Computed values

clean GaSb (110) facet, reaction Al (adatom) + Ga (top layer) → Al (top layer) + Ga (adatom) (incorporation of an adatom), 1.58 nm² cell; RPBE//r²SCAN+rVV10 (remark: not checked against measurements); incorporation energy (negative if favorable) -0.42 eV